Compound; Symmetry; Case; Method; Remark; Result
HfSiO4; I41/amd, tetragonal; Cu-on-Hf substitution (Cu_{Hf}); DFT-HSE06; -; "closest copper–oxygen distance, charge state +1 1.91 Å; off-centre displacement of the Cu atom at charge +1 0.45 Å; closest copper–oxygen distance, charge state -1 1.99 Å; off-centre displacement of the Cu atom at charge -1 0.40 Å; closest copper–oxygen distance, charge state -2 2.06 Å; off-centre displacement of the Cu atom at charge -2 0.07 Å"
tetragonal perovskite BaTiO3; -; Cu-on-Ti substitution (Cu_{Ti}); DFT-r2SCAN; the perfect host is probably unstable at 0 K; "closest copper–oxygen distance, charge state 0 1.93 Å; off-centre displacement of the Cu atom at charge 0 0.05 Å"